DFT results

formula	case	functional	remark	Ga 1s binding energy shift in the initial-state approximation, relative to the Ga mean in the pristine film [eV]	change in the atom's initial-state Ga 1s binding energy on introducing the defect [eV]
amorphous oxide of In and Ga in the atomic ratio 1:5	Ga atom (bonded to 4 O; 3.14 Å from the defect) at an O vacancy (charge +2; the missing O was bonded to 4 Ga; nearest metals Ga at 2.2 Å, Ga at 2.3 Å, Ga at 3.1 Å, Ga at 3.1 Å and Ga at 3.1 Å)	DFT (r2SCAN)	not checked against measurements; a learned potential made the glass; includes a lasting rearrangement of the glass; without the cell's charged background, about 0.2 eV higher per unit of positive charge; with the core hole its sign may differ	-0.04	-0.47